monoclinic BaCoMn$_2$O$_6$ (C2/m); PBE+U; volume 11.8 Å³ per atom
hexagonal LuGaO$_3$ (P6$_3$/mmc); DFT-LDA; volume 11.7 Å³ per atom